First-principles data

Calculations on MnNaSb [P4/nmm] with r2SCAN+rVV10 yield a maximum spin polarization of the current over all directions of 0.0 %, a maximum altermagnetic spin splitting of 0.00 eV and an average altermagnetic spin splitting of 0.000 eV.